Calculated properties

Ni2ZnGe in Fm-3m, no. 225, neutral Ni-on-Zn antisite, 32-atom cell, from the pure elements by DFT (r2SCAN) => defect formation energy 0.0 eV
bcc Fe in Im-3m, no. 229, neutral interstitial N, 32-atom cell, from the pure elements by DFT (r2SCAN) (remark: doubtful: it includes the strain energy of another functional's geometry) => defect formation energy 0.4 eV
TiVCN in R3m, no. 160, neutral C-site vacancy, 28-atom cell, from the pure elements by DFT (PBE) => defect formation energy 0.4 eV
BaTaNb2O6 in Amm2, neutral O vacancy (next to 2 Nb and 2 Ta), 30-atom cell, from the pure elements by DFT (r2SCAN) (remark: doubtful: it includes the strain energy of another functional's geometry) => defect formation energy 5.2 eV
B2 NiAl in Pm-3m, neutral H interstitial, 32-atom cell, Ni-rich by MACE-MPA-0 (machine-learned potential) => defect formation energy 0.7 eV
alpha-cristobalite SiO2 in P43212, no. 96, neutral Si interstitial, 24-atom cell, Si-rich by DFT-LDA => defect formation energy 4.4 eV
InGaPAs in P1, no. 1, neutral Ga interstitial, 24-atom cell, from the pure elements by MACE-MPA-0+D3(BJ) (machine-learned potential) => defect formation energy 2.0 eV
α-Mg3Sb2, neutral Mg-site vacancy (7-fold site), under -1.5% of biaxial strain in the (0001) plane, 45-atom cell, Mg-rich by optB86b-vdW (remark: doubtful: it includes the strain energy of another functional's geometry) => defect formation energy 1.5 eV